First-principles data

r2SCAN shifted to the HSE06 gap with spin–orbit coupling run on CsBi₂Cl₇ in Cmmm, #65 finished: long-wavelength refractive index = 2.20, high-frequency dielectric constant = 4.83, 589 nm refractive index = 2.66, static electronic birefringence = 0.161, Δn at 589 nm = 0.722, direct optical absorption onset E_onset at 1 μm⁻¹ = 2.11 eV
hybrid DFT (HSE06) run on C₉H₉CrNO₇ in Cc, #9 finished: calculated bandgap = 3.80 eV